When a missing gallium atom in the gallium-terminated core of the 30° Shockley partial in gallium phosphide (GaP) (F-43m, cubic) (Burgers vector 1/6⟨112⟩, line along ⟨110⟩, glide plane (111), core structure: glide set, with its core atoms paired along the line, one defect per 15.4 Å of line) is calculated with r2SCAN (remark: not checked against measurements), the transition level above the bulk valence band (+3/+1, in the bulk) is 0.11 eV, the transition level above the bulk valence band (+1/-2, in the bulk) is 0.65 eV and the transition level above the bulk valence band (-2/-3, in the bulk) is 0.90 eV.